Simulation summary

We ran r2SCAN on Na2CdCl4 in Pbam and found that its calculated smallest direct gap is 4.42 eV.
We ran HSE06 on AgSc3Ru2Te3 in Imm2 and found that its calculated smallest direct gap is 0.27 eV.
We ran r2SCAN+rVV10 on Na2LiDyCl6 in R3 (remark: 4f levels left out) and found that its calculated smallest direct gap is 6.06 eV.
We ran r2SCAN on MnMoN2 in Pbcm and found that its calculated smallest direct gap is 0.63 eV.
When α-BaAlF5 is calculated with r2SCAN, the calculated smallest direct gap is 8.41 eV.
We ran HSE06 on Cr2SbO3(BO3) in R3 and found that its calculated smallest direct gap is 4.51 eV.
When WTcCl6 in P-31m is calculated with r2SCAN+U+rVV10, the calculated smallest direct gap is 0.40 eV.
We ran PBE on SiO(SO4) in C2/c and found that its calculated smallest direct gap is 4.97 eV.